Computed values

[RPBE-D3//r²SCAN+rVV10] B2H6 on Si0.5Ge0.5(100) whose Si–Ge dimers carry OH on Si and H on Ge, alternating sides along the row, coverage 0.82 per nm², intact (remark: not checked against measurements; one random arrangement of the alloy): adsorbate binding energy Eb (more negative = stronger binding) = -0.26 eV
[DFT-r2SCAN] a-In–Ga–Zn–O with cation ratio In:Ga:Zn = 2:1:1, In atom (bonded to 5 O at 2.10 to 2.21 Å), defect-free, quenched sample 4 (remark: such values missed their lab check, which had only other elements; a learned potential made the glass): C_Q (e²qQ/h) of ¹¹⁵In = -195 MHz, quadrupole asymmetry parameter η = 0.12
[PBEsol on r²SCAN geometries] Os [P63/mmc], interstitial He at the I2 stacking fault on (0001) (remark: not checked against measurements): segregation energy for the most stable site in the planar fault, with negative values meaning binding = -0.523 eV
[HSE06 on r²SCAN geometries] amorphous In-Ga-Zn oxide (In:Ga:Zn = 4:2:3), 24 Zn atoms, defect-free, quenched sample 4 (remark: such values missed their lab check; a learned potential made the glass): average magnitude of the ⁶⁷Zn quadrupole coupling constant C_Q over all Zn atoms = 23.3 MHz, average absolute nuclear quadrupole coupling constant (C_Q) of ⁶⁷Zn for the 20 sites with 4-fold oxygen coordination = 24.5 MHz, average absolute nuclear quadrupole coupling constant (C_Q) of ⁶⁷Zn for the 4 sites with 5-fold oxygen coordination = 17.3 MHz
[optB88-vdW//rev-vdW-DF2] the reaction CCCC* → 2 C2* on Co/Si-terminated CoSi(100) (remark: the same calculation in rev-vdW-DF2 missed its lab check): activation barrier relative to the adsorbed reactant = 1.14 eV
[DFT-HSE06] an O vacancy near the interface of Si4O5N2 on Si(001), 4.7 Å into the amorphous Si4O5N2 from interface 1, total charge 0, reaction: among the atoms of Si-Si + H2, a step that breaks H-H and forms Si-H and Si-H (remark: one path at one site in one model; a more direct path may be much lower; may include a change elsewhere in the stack; not checked against measurements): Ea (forward) = 1.14 eV, reverse activation energy = 3.88 eV
[rev-vdW-DF2] Ta(HN(CH3)2)(N(CH3)2)4(NH) adsorbed on N-terminated ε-TaN(10-11): net adsorbate charge (Bader partitioning of the electron density) = -0.57 e, ΔΦ upon adsorption (1 adsorbate per 1.96 nm²) = -1.36 eV, largest harmonic frequency of the adsorbed species = 3370 1/cm
[HSE06 ΔSCF on r²SCAN+rVV10 geometries] Si(100)-(2×1), with one F on each dimer atom, Cl atom (bonded to Si of the surface) of reacted ZrCl4 (split into Cl3FZr (with F from the slab, on F) and Cl (on Si)), coverage 0.85 per nm² (remark: not checked against measurements; other products may be lower): Cl 2p3/2 core-level shift (CLS) from the line of Cl bound to Zr in gas-phase ZrCl4 = -0.91 eV
[r²SCAN+rVV10] N2O adsorbed on amorphous SiO2 with 4.1 OH per nm², coverage 0.69 per nm², intact (remark: one small patch, and a learned potential made the glass; the surface is metastable, as it has a lower form): deformation energy of the substrate = 0.01 eV, ΔE_def of the adsorbate = 0.00 eV, E_int between the deformed adsorbate and surface = -0.40 eV, adsorption energy contribution from nonlocal vdW correlation = -0.15 eV, ΔZPE of adsorption = 0.02 eV, highest adsorbate harmonic frequency = 2371 1/cm
[rev-vdW-DF2//r²SCAN+rVV10] β-Si3N4(10-10) with 4.5 NH2 and 4.5 NH per nm², reaction N-H* + Hf(NMe2)4 → N-Hf(NMe2)3* + HNMe2 (first ligand exchange), 1.32 nm² cell (remark: r2SCAN+rVV10 missed its lab check on barriers): barrier height referenced to the adsorbed state = 0.29 eV, energy of the transition state above the separated reactants = -0.57 eV, reverse activation barrier measured from the adsorbed final state = 0.74 eV, overall barrier height, largest energy difference between any state and a later, higher one, counting desorption = 0.73 eV
[HSE06 on r²SCAN+rVV10 geometries] F in place of O at the 180° domain wall on (010) in polar orthorhombic (Pca21) Hf0.5Zr0.5O2, with the tetragonal pattern reversed and the polar layers in register, which is locally Pbca, cations ordered in planes that alternate along c, charge +1, defect at (0.25, 0.25, 0.25) of the non-polar parent's cell, 4-fold O site, one defect per 53 Å² of wall (remark: not checked against measurements; uncorrected for its images' field, which can attract the wall): binding energy of the defect to the domain wall, positive for attraction = 0.003 eV, energy difference between the two domains (absolute value) = 0.006 eV
[DFT-r2SCAN] RhAl (rhodium aluminide) [Pm-3m, no. 221], free-standing (110) nanofilm (thickness 4 nm), 19 atomic layers, 300 K, current along [001], by projection on atomic spheres: relative contribution of atomic layer 7 from the top (aluminum and rhodium) to the ballistic conductance = 4.8 %, relative contribution of atomic layer 8 from the top (aluminum and rhodium) to the ballistic conductance = 4.9 %, relative contribution of atomic layer 9 from the top (aluminum and rhodium) to the ballistic conductance = 4.8 %, relative contribution of atomic layer 10 from the top (aluminum and rhodium) to the ballistic conductance = 4.8 %